Calculated properties

crystal & system & theory & result \\
\hline
aqueous [GeF(OH)2]⁻ ion & singlet, trigonal-pyramidal structure & B3LYP-D4/C-PCM with no outer waters & r(Ge–F) 1.914 Å; shortest Ge–O(hydroxo) bond distance 1.887 Å; max. germanium–hydroxide bond length r(Ge–OH) 1.902 Å \\
aqueous-phase [GeF2(H2O)] & singlet, trigonal-pyramidal structure & B3LYP-D4/C-PCM with no outer waters & r(Ge–F) 1.845 Å; Ge–OH₂ distance 2.155 Å \\